DFT results

When the gas-phase dissociative electron attachment e⁻ + HfF3(NMe2) → HfF2(NMe2)⁻ + F is calculated with B2GP-PLYP-D3(BJ)//ωB97X-D3(BJ) (remark: not checked against measurements), the thermochemical threshold E_th(0 K) is 6.13 eV.
We ran r²SCAN-D4//ωB97X-D3(BJ) on the process Ir(O)H2(g) + e⁻ → IrH2(g) + O⁺(g) + 2e⁻ (remark: not checked against measurements) and found that its thermochemical threshold E_th(0 K) is 18.64 eV.
We ran ωB97M-V//ωB97X-D3(BJ) on the gas-phase dissociative ionization e⁻ + In(NH2) → In⁺ + NH2 + 2 e⁻ (remark: not checked against measurements) and found that its thermochemical threshold E_th(0 K) is 8.81 eV.
We ran ωB97M-V//ωB97X-D3(BJ) on the gas-phase dissociative electron attachment e⁻ + SnF4(PMe3) → SnF3(PMe3) + F⁻ (remark: not checked against measurements) and found that its thermochemical threshold E_th(0 K) is 1.54 eV.
We ran CCSD(T)//ωB97X-D3(BJ) on the gas-phase dissociative ionization e⁻ + SnCl2I → SnClI⁺ + Cl + 2 e⁻ (remark: not checked against measurements) and found that its thermochemical threshold E_th(0 K) is 11.17 eV.
When the gas-phase electron-impact dissociative ionization e + Mo(PF3)2 → Mo(PF3)⁺ + PF3 + 2e is calculated with r²SCAN-D4//ωB97X-D3(BJ) (remark: not checked against measurements; a ground state's spin is unsure), the thermochemical threshold E_th(0 K) is 7.97 eV.
When gas-phase dissociative attachment (e + AlCl(NH2) → NH2 + AlCl⁻) is calculated with B2GP-PLYP-D3(BJ)//ωB97X-D3(BJ) (remark: not checked against measurements), the thermochemical threshold E_th(0 K) is 2.40 eV.
When electron-impact ion-pair formation from gas-phase SiF3(O2CH) giving SiF2(O2CH)⁺ and F⁻ is calculated with PBE0-D3(BJ)//ωB97X-D3(BJ) (remark: not checked against measurements), the thermochemical threshold E_th(0 K) is 10.64 eV.
We ran B2GP-PLYP-D3(BJ)//ωB97X-D3(BJ) on the gas-phase dissociative electron attachment e⁻ + InH(OiPr) → In(OiPr) + H⁻ (remark: not checked against measurements) and found that its thermochemical threshold E_th(0 K) is 0.22 eV.
We ran B2GP-PLYP-D3(BJ)//ωB97X-D3(BJ) on the gas-phase dissociative ionization e⁻ + SiMe3(iBu) → SiMe3 + iBu⁺ (rearranged) + 2 e⁻ (remark: not checked against measurements) and found that its thermochemical threshold E_th(0 K) is 10.18 eV.
We ran ωB97M-V//ωB97X-D3(BJ) on the gas-phase ion-pair formation e⁻ + SnCl(NMe2) → Sn(NMe2)⁺ + Cl⁻ + e⁻ (remark: not checked against measurements) and found that its thermochemical threshold E_th(0 K) is 6.87 eV.
We ran r²SCAN-D4//ωB97X-D3(BJ) on the process GaBr2I(g) + e⁻ → GaBr2(g) + I⁺(g) + 2e⁻ (remark: not checked against measurements) and found that its thermochemical threshold E_th(0 K) is 13.19 eV.
When the gas-phase dissociative ionization e⁻ + Al(EtCp)Me → AlMe + EtCp⁺ + 2 e⁻ is calculated with ωB97M-V//ωB97X-D3(BJ) (remark: not checked against measurements; a ground state's spin is unsure), the thermochemical threshold E_th(0 K) is 9.78 eV.
When the gas-phase dissociative ionization e⁻ + GaMePh → GaMe⁺ + Ph + 2 e⁻ is calculated with PBE0-D3(BJ)//ωB97X-D3(BJ) (remark: not checked against measurements), the thermochemical threshold E_th(0 K) is 9.60 eV.
We ran CCSD(T)//ωB97X-D3(BJ) on the gas-phase dissociative ionization e⁻ + BHMe2 → BMe2⁺ + H + 2 e⁻ (remark: not checked against measurements) and found that its thermochemical threshold E_th(0 K) is 10.49 eV.
We ran B2GP-PLYP-D3(BJ)//ωB97X-D3(BJ) on the gas-phase dissociative electron attachment e⁻ + V(O)H2 → VH2⁻ + O (remark: not checked against measurements) and found that its thermochemical threshold E_th(0 K) is 5.96 eV.
When the gas-phase dissociative electron attachment e⁻ + SnCl2(PMe3) → SnCl2⁻ + PMe3 is calculated with PBE0-D3(BJ)//ωB97X-D3(BJ) (remark: not checked against measurements), the thermochemical threshold E_th(0 K) is -0.40 eV.
When the gas-phase dissociative electron attachment e⁻ + Pt(acac) → Pt⁻ + acac (acac: acetylacetonato) is calculated with B2GP-PLYP-D3(BJ)//ωB97X-D3(BJ) (remark: not checked against measurements), the thermochemical threshold E_th(0 K) is 0.99 eV.
When the gas-phase dissociative ionization e⁻ + SiF(OMe) → Si(OMe) + F⁺ + 2 e⁻ is calculated with PBE0-D3(BJ)//ωB97X-D3(BJ) (remark: not checked against measurements), the thermochemical threshold E_th(0 K) is 23.73 eV.
We ran r²SCAN-D4//ωB97X-D3(BJ) on the gas-phase ion-pair formation e⁻ + ZnEt(OtBu) → Zn(OtBu)⁻ + C2H5⁺ + e⁻ (remark: not checked against measurements) and found that its thermochemical threshold E_th(0 K) is 9.40 eV.
When the gas-phase ion-pair formation e⁻ + Mo(MeCp)(CO)2(NO) → Mo(CO)2(NO)⁺ + MeCp⁻ + e⁻ is calculated with ωB97M-V//ωB97X-D3(BJ) (remark: not checked against measurements), the thermochemical threshold E_th(0 K) is 10.05 eV.
When the process Si(SiH3)Cl2(g) + e⁻ → Si(SiH3)Cl(g) + Cl⁺(g) + 2e⁻ is calculated with r²SCAN-D4//ωB97X-D3(BJ) (remark: not checked against measurements), the thermochemical threshold E_th(0 K) is 16.90 eV.
When the gas-phase dissociative electron attachment e⁻ + nBuSH → nPr + CH2SH⁻ (parent molecule: 1-butanethiol) is calculated with PBE0-D3(BJ)//ωB97X-D3(BJ) (remark: not checked against measurements), the thermochemical threshold E_th(0 K) is 2.92 eV.
We ran B2GP-PLYP-D3(BJ)//ωB97X-D3(BJ) on the gas-phase ion-pair formation e⁻ + RuMeF → RuMe⁺ + F⁻ + e⁻ (remark: not checked against measurements; a ground state's spin is unsure) and found that its thermochemical threshold E_th(0 K) is 8.61 eV.
When the process VBr3(g) + e⁻ → VBr2(g) + Br⁺(g) + 2e⁻ is calculated with B2GP-PLYP-D3(BJ)//ωB97X-D3(BJ) (remark: not checked against measurements; an electronic state is unsure), the thermochemical threshold E_th(0 K) is 14.45 eV.
When the process SnH3(OH)(g) + e⁻ → SnH2(OH)(g) + H⁺(g) + 2e⁻ is calculated with r²SCAN-D4//ωB97X-D3(BJ) (remark: not checked against measurements), the thermochemical threshold E_th(0 K) is 16.61 eV.
We ran PBE0-D3(BJ)//ωB97X-D3(BJ) on the process OsOCl4(g) + e⁻ → OsOCl3(g) + Cl⁺(g) + 2e⁻ (remark: not checked against measurements) and found that its thermochemical threshold E_th(0 K) is 15.31 eV.
We ran B2GP-PLYP-D3(BJ)//ωB97X-D3(BJ) on the gas-phase dissociative ionization e⁻ + Al(CH2SiMe3)Cl2 → AlCl2 + CH2SiMe3⁺ (rearranged) + 2 e⁻ (remark: not checked against measurements) and found that its thermochemical threshold E_th(0 K) is 10.08 eV.
We ran PBE0-D3(BJ)//ωB97X-D3(BJ) on the gas-phase dissociative electron attachment e⁻ + CI2 → CI⁻ + I (remark: not checked against measurements) and found that its thermochemical threshold E_th(0 K) is 0.35 eV.
We ran CCSD(T)//ωB97X-D3(BJ) on the gas-phase dissociative ionization e⁻ + SiHFBrI → SiHFBr + I⁺ + 2 e⁻ (remark: not checked against measurements) and found that its thermochemical threshold E_th(0 K) is 13.44 eV.
We ran PBE0-D3(BJ)//ωB97X-D3(BJ) on the gas-phase ion-pair formation e⁻ + Rh(Me-amd)(C2H4)2 → Rh(C2H4)2⁺ + Me-amd⁻ + e⁻ (Me-amd: N,N'-dimethylacetamidinato) (remark: not checked against measurements; a ground state's spin is unsure) and found that its thermochemical threshold E_th(0 K) is 8.44 eV.
We ran ωB97M-V//ωB97X-D3(BJ) on electron attachment to an isolated SnO(OH) molecule with dissociation into neutral SnO and the OH⁻ anion (remark: not checked against measurements) and found that its thermochemical threshold E_th(0 K) is 0.31 eV.